compound, space group, system, method, Seebeck coefficient at 300 K (doping 1e+18 per cm³) [μV/K], Seebeck coefficient at 300 K (doping 1e+19 per cm³) [μV/K], Seebeck coefficient at 300 K (doping 1e+20 per cm³) [μV/K], Seebeck coefficient at 300 K (doping 1e+21 per cm³) [μV/K]
C8H7CuO2S, Pc, free carriers (electrons), HSE06 + spin-orbit coupling, -509, -311, -126, -49